First-principles data

We ran DFT-HSE06 on Be on Al's site next to Ti on Al's site in wurtzite AlN (P63mc) (charge +1, spin 1/2, about Cs symmetry, nucleus: Al with 4 N at 1.87 to 1.89 Å, 1.89 Å from the atom with the most spin) (remark: the isotropic part lacks core polarization) and found that its isotropic hyperfine parameter a for ²⁷Al is -27.7 MHz and its b(²⁷Al) = (A_∥ − A_iso)/2 is 1.13 MHz.
When the Zr_Al–Ca_Al center in alpha-alumina (charge +1, spin 1/2, about C1 symmetry, nucleus: Al with 6 O at 1.80 to 2.01 Å, 1.97 Å from the atom with the most spin) is calculated with r²SCAN on HSE06 geometries (remark: the isotropic part lacks core polarization), the isotropic hyperfine parameter a for ²⁷Al is -13.6 MHz and the b(²⁷Al) = (A_∥ − A_iso)/2 is -0.53 MHz.